{"compound": "HfO2(-111) (monoclinic, clean surface)", "system": "band of the umbrella of CH3 bonded to N (mixed with the antisymmetric deformation of CH3 bonded to Si; 4 modes per cell) at the reacting site after the step SiMe2(NMe2)2 → SiMe2(NMe2)* + NMe2*, 1.3 nm² surface cell", "method": "rev-vdW-DF2", "remark": "not checked against measurements; the product may have lower forms", "IR intensity per cell with the field normal to the surface [km/mol]": 1.3}
{"compound": "amorphous InGaZnO4 with 6.9 OH per nm²", "system": "band of the antisymmetric deformation of SiH3 bonded to O (mixed with the bend of OH bonded to Ga and In; the higher in wavenumber of 2 such; one mode per cell) at the reacting site after the step O-H* + SiH3(NiPr2) → O-SiH3* + HNiPr2, 1.2 nm² cell", "method": "r2SCAN+rVV10", "remark": "not checked against measurements; one small patch, and a learned potential made the glass; the product may have lower forms", "IR intensity per cell with the field normal to the surface [km/mol]": 7.2}
{"compound": "Ge(001)-(2×1) slab with the remaining surface sites passivated by hydrogen", "system": "band of the antisymmetric Ge-H stretch of GeH3 bonded to Ge (4 modes per cell) at the reacting site after the step Ge2H6(g) → GeH3* + GeH3* (at the two atoms of one dimer (bare Ge and bare Ge)), 2.6 nm² surface cell", "method": "GGA-PBEsol", "remark": "not checked against measurements; the product may have lower forms", "IR intensity per cell with the field normal to the surface [km/mol]": 17}
{"compound": "uncovered (0001) face of ruthenium", "system": "band of the antisymmetric C-H stretch of CH3 bonded to O (2 modes per cell) at the reacting site before the step OMe* → H2C=O* + H* (earlier: OMe is adsorbed alone), 1.0 nm² surface cell", "method": "rev-vdW-DF2", "remark": "not checked against measurements", "IR intensity per cell with the field normal to the surface [km/mol]": 0.0}
{"compound": "α-cristobalite SiO2(101) surface with 4.9 single silanol groups per nm²", "system": "band of the bend of OH bonded to Hf and Si (one mode per cell) at the reacting site after the step Hf-O-H* + SiMe3(NMe2) → Hf-O-SiMe3* + HNMe2 (earlier: HfCl4 binds at O-H and loses Cl as HCl, then H2O replaces the grafted group's Cl with OH, releasing HCl (three times)), 1.6 nm² surface cell", "method": "r2SCAN+rVV10", "remark": "not checked against measurements; the product may have lower forms", "IR intensity per cell with the field normal to the surface [km/mol]": 22}
{"compound": "H-terminated Si(111) (apart from the reaction site)", "system": "band of the Si-B stretch of BH2 bonded to Si (one mode per cell) at the reacting site after the step BH3(g) → BH2* + H* (at two neighbouring top atoms (bare Si and bare Si)), 1.2 nm² surface cell", "method": "r2SCAN+rVV10", "remark": "not checked against measurements; the product may have lower forms", "IR intensity per cell with the field normal to the surface [km/mol]": 2.0}
{"compound": "β-Si3N4(0001) (NH2: 6.0 nm⁻², NH: 6.0 nm⁻²)", "system": "band of the torsion of NH2 bonded to Si (mixed with the wag of NH2 bonded to Si; bend of NH bonded to two Si; one mode per cell) at the reacting site after the step N-HfCl(NH2)2* + NH3 → N-Hf(NH2)3* + HCl (earlier: HfCl4 binds at N-H and loses Cl as HCl, then NH3 replaces the grafted group's Cl with NH2, releasing HCl (twice)), 1.5 nm² surface cell", "method": "r2SCAN+rVV10", "remark": "not checked against measurements; the product may have lower forms; less sure, as it couples to atoms that were held", "IR intensity per cell with the field normal to the surface [km/mol]": 0.5}
{"compound": "bare Ir(111)", "system": "band of the antisymmetric Mo-F stretch of F bonded to Ir and Mo (one mode per cell) at the reacting site after the step MoF6 → MoF5* + F*, 1.0 nm² cell", "method": "r2SCAN+rVV10", "remark": "not checked against measurements; the product may have lower forms", "IR intensity per cell with the field normal to the surface [km/mol]": 0.0}
{"compound": "uncovered (110) face of molybdenum", "system": "band of the antisymmetric C-H stretch of CH3 bonded to Mo and Si (2 modes per cell) at the reacting site before the step F* + SiMe3* → SiMe3F (earlier: SiMe3F dissociates at its bond to F), 1.1 nm² surface cell", "method": "rev-vdW-DF2", "remark": "not checked against measurements", "IR intensity per cell with the field normal to the surface [km/mol]": 0.0}
{"compound": "adsorbate-free α-Al2O3(0001)", "system": "band of the Mo-O stretch of O bonded to two Al and Mo (mixed with the Al-O stretch of O bonded to two Al and Mo; one mode per cell) at the reacting site after the step MoCl5 → MoCl4* + Cl*, 1.4 nm² surface cell", "method": "r2SCAN+rVV10", "remark": "not checked against measurements; the product may have lower forms", "IR intensity per cell with the field normal to the surface [km/mol]": 100}